Crystal & Case & Method & Remark & Initial-state Ga 1s binding energy relative to the average for gallium in the defect-free film [eV] & Ga 1s binding energy shift in the initial-state approximation, relative to the same atom without the defect [eV] \\
\hline
amorphous indium-gallium oxide (1:2 In:Ga) & Ga atom (bonded to 5 O; 3.83 Å from the defect) at interstitial H (charge +1; as a hydroxyl; nearest metals Ga at 2.5 Å, In at 2.6 Å, Ga at 2.7 Å, Ga at 2.8 Å and In at 3.2 Å) & DFT-r2SCAN & not checked against measurements; a learned potential made the glass; without the cell's charged background, about 0.2 eV higher per unit of positive charge; with the core hole its sign may differ & 0.28 & 0.09 \\